DFT results

MgCa3S4 in P4/mmm, no. 123 by r2SCAN+rVV10 -> shear modulus 46 GPa, Young's modulus E 112 GPa
BeZn11Mg4S16 in I-42m, no. 121 by DFT (r2SCAN) -> atomic volume 20 Å^3/atom
Cu5S4 in P63/mmc, no. 194 by DFT (r2SCAN) -> density ρ 4.93 g/cm^3, energy above the convex hull of competing phases 30 meV atom⁻¹, atomisation energy per atom 3.73 eV atom⁻¹, N(EF) 0.74 per eV per atom
ordered Mg0.75Cd0.25Se in P-43m, no. 215, Cu_i by r2SCAN+rVV10 -> excess volume of the cell with one added Cu atom over the pristine cell 15.1 Å^3, change in total magnetization of the cell upon insertion of one Cu atom 0.00 Bohr magnetons